DFT results

Na4PmTm3Te8 in R-3m | r2SCAN+rVV10 (remark: 4f levels left out) | convex hull distance ΔE_hull: 4 meV per atom | ρ: 5.94 g/cc | DFT+SOC formation energy: -1.535 eV/atom
SrTeSe2 in Pm | r2SCAN+rVV10 | convex hull distance ΔE_hull: 56 meV per atom | E_coh: 3.62 eV/atom | ρ: 5.10 g/cc | DFT+SOC formation energy: -1.160 eV/atom